Calculated properties

Calculations on an O atom (neighbours Ga at 2.00 Å (which has 5 O), Zn at 2.01 Å (4 O), In at 2.06 Å (4 O), Zn at 2.06 Å (4 O); 1.72 Å from the defect) at an O vacancy (charge +2; the missing O was bonded to 2 In and 2 Zn; nearest metals Zn at 2.2 Å, In at 2.2 Å, Zn at 2.6 Å, In at 2.6 Å and Ga at 3.3 Å) in amorphous mixed oxide of indium, gallium and zinc in the atomic proportions 5:1:6 with r2SCAN with a full core hole (remark: such values missed their lab check; a learned potential made the glass) yield a shift of the onset of the O K-edge absorption (relative to the same atom without the defect) of -0.62 eV and a shift of the centroid of the O K-edge absorption (relative to the same atom without the defect) of -0.62 eV. Calculations on an O atom (neighbours Ga at 1.82 Å (which has 4 O), In at 2.04 Å (5 O), In at 2.26 Å (4 O); 3.21 Å from the defect) at an O vacancy (charge 0; the missing O was bonded to 2 In and 1 Ga; nearest metals In at 1.9 Å, In at 2.0 Å, Ga at 2.9 Å, Zn at 3.9 Å and Zn at 4.0 Å) in low-density amorphous InGaZnO₄ (5.53 g/cm³) with LAK with a full core hole on r2SCAN geometries (remark: such values missed their lab check; a learned potential made the glass) yield a shift of the onset of the O K-edge absorption (relative to the same atom without the defect) of -0.25 eV and a shift of the centroid of the O K-edge absorption (relative to the same atom without the defect) of -0.04 eV. With LAK with a full core hole on r2SCAN geometries, we obtain for an O atom (neighbours Ga at 1.90 Å (which has 4 O), In at 2.09 Å (5 O), In at 2.22 Å (6 O), In at 2.43 Å (6 O); 2.0 Å from the defect) at an O vacancy (charge +2; the missing O was bonded to 2 In and 1 Ga; nearest metals Ga at 1.7 Å, In at 2.1 Å, In at 2.3 Å, In at 3.2 Å and Ga at 3.3 Å) in amorphous mixed oxide of indium, gallium and zinc in the atomic proportions 3:1:1 (remark: such values missed their lab check; a learned potential made the glass) a shift of the onset of the O K-edge absorption (relative to the same atom without the defect) of 0.70 eV and a shift of the centroid of the O K-edge absorption (relative to the same atom without the defect) of 0.02 eV. Calculations on an O atom (neighbours In at 2.11 Å (which has 5 O), In at 2.11 Å (5 O), In at 2.12 Å (5 O); 2.59 Å from the defect) at an O vacancy (charge +2; the missing O was bonded to 4 In; nearest metals In at 2.3 Å, In at 2.5 Å, In at 2.6 Å, Zn at 3.2 Å and In at 3.4 Å) in amorphous mixed oxide of indium, gallium and zinc in the atomic proportions 4:2:3 with LAK with a full core hole on r2SCAN geometries (remark: such values missed their lab check; a learned potential made the glass) yield a shift of the onset of the O K-edge absorption (relative to the same atom without the defect) of -0.03 eV and a shift of the centroid of the O K-edge absorption (relative to the same atom without the defect) of -0.07 eV. With r2SCAN with half a core hole, we obtain for an O atom (neighbours Zn at 1.89 Å (which has 3 O), Zn at 1.91 Å (3 O), Zn at 1.95 Å (4 O), Zn at 2.13 Å (4 O); 2.73 Å from the defect) at an O vacancy (charge +2; the missing O was bonded to 1 Ga and 2 Zn; nearest metals Ga at 2.3 Å, Zn at 2.4 Å, Zn at 2.9 Å, Ga at 2.9 Å and Ga at 3.1 Å) in a-Ga-Zn-O (cation ratio Ga:Zn = 1:1) (remark: such values missed their lab check; a learned potential made the glass) a shift of the onset of the O K-edge absorption (relative to the same atom without the defect) of -0.12 eV and a shift of the centroid of the O K-edge absorption (relative to the same atom without the defect) of -0.11 eV. With r2SCAN with a full core hole, we obtain for an O atom (neighbours Ga at 1.84 Å (which has 4 O), Zn at 1.94 Å (4 O), Zn at 2.20 Å (5 O), Zn at 2.40 Å (5 O); 3.26 Å from the defect) at an O vacancy (charge +2; the missing O was bonded to 2 In and 2 Zn; nearest metals Zn at 2.4 Å, In at 2.6 Å, Zn at 2.6 Å, In at 2.7 Å and In at 3.3 Å) in amorphous mixed oxide of indium, gallium and zinc in the atomic proportions 5:1:3 (remark: such values missed their lab check; a learned potential made the glass; includes a lasting rearrangement of the glass) a shift of the onset of the O K-edge absorption (relative to the same atom without the defect) of -0.17 eV and a shift of the centroid of the O K-edge absorption (relative to the same atom without the defect) of 0.02 eV. Calculations on an O atom (neighbours Zn at 1.91 Å (which has 2 O), Zn at 2.00 Å (4 O), Zn at 2.09 Å (4 O), In at 2.24 Å (6 O); 2.84 Å from the defect) at an O vacancy (charge 0; the missing O was bonded to 1 In and 3 Zn; nearest metals Zn at 1.3 Å, Zn at 1.5 Å, Zn at 2.1 Å, In at 2.6 Å and In at 3.4 Å) in amorphous In-Zn oxide (In:Zn = 1:5) with r2SCAN with half a core hole (remark: such values missed their lab check; a learned potential made the glass; includes a lasting rearrangement of the glass) yield a shift of the onset of the O K-edge absorption (relative to the same atom without the defect) of -0.19 eV and a shift of the centroid of the O K-edge absorption (relative to the same atom without the defect) of -0.28 eV. Calculations on an O atom (of a hydroxyl; neighbours Zn at 1.98 Å (which has 4 O), Zn at 2.05 Å (4 O), Zn at 2.08 Å (4 O); H at 0.997 Å; 1.0 Å from the defect) at interstitial H (charge +1; as a hydroxyl; nearest metals Zn at 2.4 Å, Zn at 2.4 Å, Zn at 2.5 Å, Ga at 2.6 Å and Zn at 2.6 Å) in amorphous mixed oxide of indium, gallium and zinc in the atomic proportions 1:3:6 with r2SCAN with half a core hole (remark: such values missed their lab check; a learned potential made the glass) yield a shift of the onset of the O K-edge absorption (relative to the same atom without the defect) of 1.89 eV and a shift of the centroid of the O K-edge absorption (relative to the same atom without the defect) of 1.82 eV. Calculations on an O atom (neighbours Ga at 1.86 Å (which has 4 O), Ga at 1.87 Å (4 O), Zn at 2.32 Å (5 O), In at 2.42 Å (4 O); 3.23 Å from the defect) at an O vacancy (charge 0; the missing O was bonded to 1 In and 1 Ga; nearest metals Ga at 1.6 Å, In at 1.7 Å, Ga at 2.8 Å, Zn at 3.0 Å and Ga at 3.7 Å) in amorphous mixed oxide of indium, gallium and zinc in the atomic proportions 1:4:1 with LAK with a full core hole on r2SCAN geometries (remark: such values missed their lab check; a learned potential made the glass) yield a shift of the onset of the O K-edge absorption (relative to the same atom without the defect) of -0.34 eV and a shift of the centroid of the O K-edge absorption (relative to the same atom without the defect) of 0.05 eV. With LAK with a full core hole on r2SCAN geometries, we obtain for a hydroxyl's O at interstitial H (charge +1) in a-In-Zn-O (cation ratio In:Zn = 5:1) (remark: such values missed their lab check; a learned potential made the glass; some sites include a lasting rearrangement of the glass) a shift of the onset of the O K-edge absorption (relative to the same atom without the defect, mean over 28 sites) of 2.06 eV, a shift of the onset of the O K-edge absorption (relative to the same atom without the defect, lowest of 28 sites) of 1.29 eV, a shift of the onset of the O K-edge absorption (relative to the same atom without the defect, highest of 28 sites) of 2.49 eV, a scatter (1σ) of the shift of the onset of the O K-edge absorption (over 28 sites) of 0.29 eV, a shift of the onset of the O K-edge absorption (relative to the same atom without the defect, mean over the 6 sites where it's bonded to 2 In and 1 Zn) of 1.97 eV and a shift of the onset of the O K-edge absorption (relative to the same atom without the defect, mean over the 17 sites where it's bonded to 3 In) of 2.08 eV. With r2SCAN with a full core hole, we obtain for an O atom (neighbours In at 2.08 Å (which has 5 O), In at 2.18 Å (5 O), In at 2.24 Å (6 O), In at 2.53 Å (6 O); 1.98 Å from the defect) at an O vacancy (charge +2; the missing O was bonded to 3 In; nearest metals In at 2.0 Å, In at 2.0 Å, In at 2.2 Å, In at 3.4 Å and In at 3.4 Å) in a-In-Zn-O (cation ratio In:Zn = 2:1) (remark: such values missed their lab check; a learned potential made the glass) a shift of the onset of the O K-edge absorption (relative to the same atom without the defect) of 0.04 eV and a shift of the centroid of the O K-edge absorption (relative to the same atom without the defect) of -0.39 eV. Calculations on an O atom (neighbours Zn at 1.92 Å (which has 4 O), Ga at 2.07 Å (5 O), Zn at 2.24 Å (5 O), In at 2.30 Å (5 O), In at 2.34 Å (5 O); 2.88 Å from the defect) at an O vacancy (charge +2; the missing O was bonded to 3 In and 1 Zn; nearest metals In at 2.3 Å, In at 2.3 Å, In at 2.4 Å, Zn at 2.8 Å and Zn at 3.3 Å) in amorphous mixed oxide of indium, gallium and zinc in the atomic proportions 2:1:3 with r2SCAN with a full core hole (remark: such values missed their lab check; a learned potential made the glass) yield a shift of the onset of the O K-edge absorption (relative to the same atom without the defect) of -0.01 eV and a shift of the centroid of the O K-edge absorption (relative to the same atom without the defect) of 0.12 eV.